- amorphous MoO3 with 4.1 OH per nm² (a model of molybdenum's native oxide), HfCl4 adsorbed on a full inhibitor layer of ethanol (bound by EtOH + OH* → C2H5O* + H2O; 3.4 per nm²), less one molecule per cell,, 1.46 nm² cell: transition-state theory on optB88-vdW//r2SCAN+rVV10 (remark: not checked against measurements; one patch of a glass that a learned potential made; with estimated vibrations) Arrhenius activation energy for molecular desorption (250 °C) 1.60 eV, log10 of the rate coefficient for molecular desorption in s⁻¹ at 150 °C -1.3, log10 of the rate coefficient for molecular desorption in s⁻¹ at 250 °C 2.4, log10 of the rate coefficient for molecular desorption in s⁻¹ at 350 °C 4.8
- clean (110) facet of Cu, HfCl4 adsorbed on a full inhibitor layer of butanethiol (bound by BuSH → C4H9S* + ½ H2; 5.6 per nm²), less one molecule per cell,, 1.08 nm² of surface per supercell: transition-state theory on optB88-vdW//r2SCAN+rVV10 (remark: not checked against measurements; with estimated vibrations) Arrhenius activation energy for molecular desorption (250 °C) 0.52 eV, log10 of the rate coefficient for molecular desorption in s⁻¹ at 150 °C 10.3, log10 of the rate coefficient for molecular desorption in s⁻¹ at 250 °C 11.5, log10 of the rate coefficient for molecular desorption in s⁻¹ at 350 °C 12.3
- aminated (001) facet of monoclinic HfO2 with bridge sites occupied by NH2 at 3.8 groups/nm² and OH at 3.8 groups/nm², MoOCl4 adsorbed, 1.06 nm² of surface per supercell: transition-state theory on HSE06-D3(BJ)//r2SCAN+rVV10 (remark: not checked against measurements; the slab has a lower form) Arrhenius activation energy for molecular desorption (250 °C) 1.43 eV, log10 of the rate coefficient for molecular desorption in s⁻¹ at 150 °C 1.1, log10 of the rate coefficient for molecular desorption in s⁻¹ at 250 °C 4.4, log10 of the rate coefficient for molecular desorption in s⁻¹ at 350 °C 6.6, log10 of the rate coefficient for molecular desorption in s⁻¹ at 450 °C 8.1
- bare β-Mo2N(001), HfCl4 adsorbed, 1.44 nm² of surface per supercell: transition-state theory on rev-vdW-DF2//r2SCAN+rVV10 (remark: not checked against measurements; its electronic state is in doubt; r2SCAN+rVV10's magnetism here may be an artefact; the slab has a lower form) Arrhenius activation energy for molecular desorption (250 °C) 3.43 eV, log10 of the rate coefficient for molecular desorption in s⁻¹ at 150 °C -22.4, log10 of the rate coefficient for molecular desorption in s⁻¹ at 250 °C -14.5, log10 of the rate coefficient for molecular desorption in s⁻¹ at 350 °C -9.3, log10 of the rate coefficient for molecular desorption in s⁻¹ at 450 °C -5.5
- clean (0001) facet of Ru, bis(ethylcyclopentadienyl)ruthenium adsorbed on a full inhibitor layer of butyl(dimethylamino)dimethylsilane (bound by SiMe2(nBu)(NMe2) → SiC8H20N* + ½ H2; 1.9 per nm²), less one molecule per cell,, 1.57 nm² of surface per supercell: transition-state theory on r2SCAN+rVV10 (remark: not checked against measurements; the inhibitors move aside, over an unknown barrier; with estimated vibrations) Arrhenius activation energy for molecular desorption (250 °C) 1.19 eV, log10 of the desorption prefactor of the molecularly adsorbed species in s⁻¹ at 250 °C 18.5, log10 of the rate coefficient for molecular desorption in s⁻¹ at 150 °C 4.3, log10 of the rate coefficient for molecular desorption in s⁻¹ at 250 °C 7.0, log10 of the rate coefficient for molecular desorption in s⁻¹ at 350 °C 8.9
- clean (110) facet of W, WOCl4 adsorbed on a full inhibitor layer of aniline (bound by aniline → C6H6N* + ½ H2; 2.7 per nm²), less one molecule per cell,, 1.48 nm² of surface per supercell: transition-state theory on r2SCAN+rVV10 (remark: not checked against measurements; with estimated vibrations) Arrhenius activation energy for molecular desorption (400 °C) 4.93 eV, log10 of the desorption prefactor of the molecularly adsorbed species in s⁻¹ at 400 °C 17.7, log10 of the rate coefficient for molecular desorption in s⁻¹ at 250 °C -29.8, log10 of the rate coefficient for molecular desorption in s⁻¹ at 400 °C -19.2, log10 of the rate coefficient for molecular desorption in s⁻¹ at 550 °C -12.5
- a-Si3N4 with an areal density of 4.3 per nm² for NH2 and 4.3 per nm² for NH, bis(cyclopentadienyl)dihydridomolybdenum adsorbed on a full inhibitor layer of acetic acid (bound by AcOH + NH2* → C2H3O2* + NH3; 4.3 per nm²), less one molecule per cell,, 1.16 nm² of surface per supercell: transition-state theory on optB88-vdW//r2SCAN+rVV10 (remark: not checked against measurements; one patch of a glass that a learned potential made; the slab has a lower form; with estimated vibrations) Arrhenius activation energy for molecular desorption (250 °C) 0.93 eV, log10 of the rate coefficient for molecular desorption in s⁻¹ at 150 °C 5.9, log10 of the rate coefficient for molecular desorption in s⁻¹ at 250 °C 8.1, log10 of the rate coefficient for molecular desorption in s⁻¹ at 350 °C 9.5
- TiN(111), with a full layer of O in the places of the next N, and H on one O in three, Mo(C6H6)2 adsorbed, 0.93 nm² cell: transition-state theory on r2SCAN+rVV10 (remark: not checked against measurements; a structure isn't fully relaxed) Arrhenius activation energy for molecular desorption (250 °C) 0.88 eV, log10 of the desorption prefactor of the molecularly adsorbed species in s⁻¹ at 250 °C 16.6, log10 of the rate coefficient for molecular desorption in s⁻¹ at 150 °C 6.0, log10 of the rate coefficient for molecular desorption in s⁻¹ at 250 °C 8.0, log10 of the rate coefficient for molecular desorption in s⁻¹ at 350 °C 9.4, log10 of the rate coefficient for molecular desorption in s⁻¹ at 450 °C 10.4
- amorphous SiO2 surface bearing 4.1 OH groups per nm², MoCl5 adsorbed on a full inhibitor layer of octylphosphonic acid (bound by OctPO3H2 + OH* → PC8H18O3* + H2O; 4.1 per nm²), less one molecule per cell,, 1.45 nm² of surface per supercell: transition-state theory on rev-vdW-DF2//r2SCAN+rVV10 (remark: not checked against measurements; one patch of a glass that a learned potential made; the reference layer relaxed to a lower form; the slab has a lower form; with estimated vibrations) Arrhenius activation energy for molecular desorption (400 °C) 0.61 eV, log10 of the rate coefficient for molecular desorption in s⁻¹ at 250 °C 10.6, log10 of the rate coefficient for molecular desorption in s⁻¹ at 400 °C 12.0, log10 of the rate coefficient for molecular desorption in s⁻¹ at 550 °C 12.8
- adsorbate-free (010) face of NiSi (Miller indices referred to the Pnma cell with b shortest), Mo(CO)6 adsorbed, 1.13 nm² of surface per supercell: transition-state theory on optB88-vdW//r2SCAN+rVV10 (remark: not checked against measurements; the slab has a lower form) Arrhenius activation energy for molecular desorption (250 °C) 0.99 eV, log10 of the rate coefficient for molecular desorption in s⁻¹ at 150 °C 7.5, log10 of the rate coefficient for molecular desorption in s⁻¹ at 250 °C 9.8, log10 of the rate coefficient for molecular desorption in s⁻¹ at 350 °C 11.3, log10 of the rate coefficient for molecular desorption in s⁻¹ at 450 °C 12.4
- clean (111) facet of Rh, tricarbonyl(trimethylenemethane)ruthenium adsorbed on a full inhibitor layer of aniline (bound by aniline → C6H6N* + ½ H2; 3.0 per nm²), less one molecule per cell,, 0.99 nm² of surface per supercell: transition-state theory on rev-vdW-DF2//r2SCAN+rVV10 (remark: not checked against measurements; its electronic state is in doubt; r2SCAN+rVV10's magnetism here may be an artefact; with estimated vibrations) Arrhenius activation energy for molecular desorption (250 °C) 0.53 eV, log10 of the rate coefficient for molecular desorption in s⁻¹ at 150 °C 11.2, log10 of the rate coefficient for molecular desorption in s⁻¹ at 250 °C 12.5
- Si0.5Ge0.5(100) terminated with OH on the Si atom and H on the Ge atom of every dimer, on alternate sides of the row, MoOCl4 adsorbed, 1.22 nm² of surface per supercell: transition-state theory on rev-vdW-DF2//r2SCAN+rVV10 (remark: not checked against measurements; an electron probably moves on adsorption; one random arrangement of the alloy) Arrhenius activation energy for molecular desorption (250 °C) 1.46 eV, log10 of the rate coefficient for molecular desorption in s⁻¹ at 150 °C -0.9, log10 of the rate coefficient for molecular desorption in s⁻¹ at 250 °C 2.5, log10 of the rate coefficient for molecular desorption in s⁻¹ at 350 °C 4.7, log10 of the rate coefficient for molecular desorption in s⁻¹ at 450 °C 6.3
- amorphous Al2O3 surface bearing 7.2 OH groups per nm², isopropoxodimethylaluminium adsorbed on a full inhibitor layer of (dimethylamino)trimethylsilane (bound by SiMe3(NMe2) + H* → SiC3H9* + C2H7N; 2.7 per nm²), 1.11 nm² of surface per supercell: transition-state theory on rev-vdW-DF2//r2SCAN+rVV10 (remark: not checked against measurements; one patch of a glass that a learned potential made; the slab has a lower form; with estimated vibrations) Arrhenius activation energy for molecular desorption (250 °C) 1.00 eV, log10 of the rate coefficient for molecular desorption in s⁻¹ at 150 °C 9.8, log10 of the rate coefficient for molecular desorption in s⁻¹ at 250 °C 12.1
- Si(100)-(2×1), with one OH and one H on each dimer, and every OH on the same side of the row, tricarbonyl(2,3-dimethylbutadiene)ruthenium adsorbed, 1.18 nm² cell: transition-state theory on ωB97M-V//r2SCAN+rVV10 (remark: not checked against measurements) Arrhenius activation energy for molecular desorption (250 °C) 0.62 eV, log10 of the rate coefficient for molecular desorption in s⁻¹ at 150 °C 10.7, log10 of the rate coefficient for molecular desorption in s⁻¹ at 250 °C 12.2, log10 of the rate coefficient for molecular desorption in s⁻¹ at 350 °C 13.1
- clean (110) facet of Mo, MoO2Cl2 adsorbed on a full inhibitor layer of pyridine (bound by pyridine → C5H4N* + ½ H2; 4.6 per nm²), 1.54 nm² of surface per supercell: transition-state theory on rev-vdW-DF2//r2SCAN+rVV10 (remark: not checked against measurements; it binds more strongly between the inhibitors; the adsorbed precursor is ionized, so this holds only at about one per cell; with estimated vibrations) Arrhenius activation energy for molecular desorption (400 °C) 0.89 eV, log10 of the rate coefficient for molecular desorption in s⁻¹ at 250 °C 7.8, log10 of the rate coefficient for molecular desorption in s⁻¹ at 400 °C 9.8, log10 of the rate coefficient for molecular desorption in s⁻¹ at 550 °C 11.0
- clean (0001) facet of Co, dicobalt hexacarbonyl tert-butylacetylene adsorbed, 1.47 nm² of surface per supercell: transition-state theory on r2SCAN+rVV10 Arrhenius activation energy for molecular desorption (250 °C) 4.70 eV, log10 of the desorption prefactor of the molecularly adsorbed species in s⁻¹ at 250 °C 21.4, log10 of the rate coefficient for molecular desorption in s⁻¹ at 150 °C -34.6, log10 of the rate coefficient for molecular desorption in s⁻¹ at 250 °C -23.8, log10 of the rate coefficient for molecular desorption in s⁻¹ at 350 °C -16.6, log10 of the rate coefficient for molecular desorption in s⁻¹ at 450 °C -11.4